First-principles data

crystal; symmetry; method; volume [Å³/atom]
As1 In1 N1 Sc1; P3m1, #156; DFT-PBE; 20.8